## α-cristobalite SiO2(101) surface with 4.9 single silanols/nm², etch step (*CH2)2(*O)SiF + H(g) → (*CH2)2SiF• + *OH (H• breaking the Si-O back bond, from the O side; CH2 in place of two of the site's O neighbours), lateral cell size: 1.63 nm²
rev-vdW-DF2//r2SCAN+rVV10 results
remark: not checked against measurements
adsorption energy before reaction (negative if bound): -0.09 eV
reaction energy (from the separated reactants to the product): 0.87 eV
reaction energy (from the separated reactants to the product, at the best site found): 0.60 eV